First-principles data

1. CdPdCa₂(010) surface in No. 38, d_slab = 8.3 Å: revPBE density of states within about 0.2 eV of the Fermi level 0.591 states/eV per atom
2. Se(110) surface in No. 55, d_slab = 18.1 Å: DFT (LDA) (remark: doubtful) density of states within about 0.2 eV of the Fermi level 0.444 states/eV per atom
3. AgAu₄(101̄1) surface in No. 166, d_slab = 10.1 Å: PBE+D4 density of states within about 0.2 eV of the Fermi level 0.281 states/eV per atom
4. HfTa₂Si₆(001) surface in No. 21, d_slab = 13.3 Å: DFT-PBE density of states within about 0.2 eV of the Fermi level 0.441 states/eV per atom
5. Cu(001) surface in No. 225, d_slab = 16.3 Å: DFT (LDA) density of states within about 0.2 eV of the Fermi level 0.308 states/eV per atom
6. PtCo₂Fe₃(110) surface in No. 123, d_slab = 7.8 Å: DFT-r2SCAN density of states within about 0.2 eV of the Fermi level 0.609 states/eV per atom, spin polarisation near the Fermi level -59.38 %, largest spin moment on one atom 3.215 μB
7. Nb2RhGa in Pmmm: DFT-PBE density of states within about 0.2 eV of the Fermi level 0.594 states/eV per atom
8. ordered Hf₀.₄Zr₀.₂Ti₀.₄N(110) surface in No. 139, d_slab = 6.6 Å: PW91 density of states within about 0.2 eV of the Fermi level 0.374 states/eV per atom
9. Pd7Ga3 in C2/m, (010) surface, 6.2 Å film: DFT-r2SCAN density of states within about 0.2 eV of the Fermi level 0.353 states/eV per atom
10. CrRe₂(0001) surface in No. 164, d_slab = 13.1 Å: DFT-PBEsol (remark: doubtful) density of states within about 0.2 eV of the Fermi level 1.044 states/eV per atom
11. ordered Zr₀.₅Ti₀.₅N(100) surface in No. 59, d_slab = 7.7 Å: revPBE density of states within about 0.2 eV of the Fermi level 0.415 states/eV per atom
12. GaRhTh(101̄0) surface in No. 189, d_slab = 12.3 Å: DFT-r2SCAN density of states within about 0.2 eV of the Fermi level 0.648 states/eV per atom
13. IrRuSi₄(112̄0) surface in No. 166, d_slab = 7.7 Å: DFT-PBEsol density of states within about 0.2 eV of the Fermi level 0.482 states/eV per atom
14. VTeSe in No. 156, 2D sheet, 2-layer-thick film: DFT (LDA) density of states within about 0.2 eV of the Fermi level 0.805 states/eV per atom, spin polarisation near the Fermi level -3.51 %, largest spin moment on one atom 0.537 μB
15. ordered InAlSe₁.₅Te₁.₅ in No. 6, 2D sheet, 2-layer-thick film: PBE+D3(BJ) density of states within about 0.2 eV of the Fermi level 0.091 states/eV per atom
16. Cr₂TiSi₆(001) surface in No. 21, d_slab = 6.3 Å: DFT-PBE (remark: doubtful) density of states within about 0.2 eV of the Fermi level 0.758 states/eV per atom
17. TiHfSi in No. 63: DFT-PBE density of states within about 0.2 eV of the Fermi level 1.228 states/eV per atom
18. rhombohedral Bi in R-3m, (0001) surface, 11.6 Å film: DFT (LDA) density of states within about 0.2 eV of the Fermi level 0.136 states/eV per atom
19. rocksalt YSe(001) surface in No. 225, d_slab = 11.4 Å: optB86b-vdW density of states within about 0.2 eV of the Fermi level 0.509 states/eV per atom
20. AlYSi in No. 63: DFT-PBE density of states within about 0.2 eV of the Fermi level 0.292 states/eV per atom
21. 4Hb-TaSe2 in P63/mmc, sheet, 3 layers: DFT (LDA) density of states within about 0.2 eV of the Fermi level 0.587 states/eV per atom
22. CoFeMn(100) surface in No. 107, d_slab = 4.2 Å: DFT-r2SCAN density of states within about 0.2 eV of the Fermi level 0.827 states/eV per atom, spin polarisation near the Fermi level -42.81 %, largest spin moment on one atom 3.893 μB
23. NbAl5 in P6322, (10-10) surface, 4.3 Å film: DFT-PBE density of states within about 0.2 eV of the Fermi level 0.817 states/eV per atom
24. Hf₃CN₂(110) surface in No. 139, d_slab = 9.2 Å: DFT-r2SCAN density of states within about 0.2 eV of the Fermi level 0.180 states/eV per atom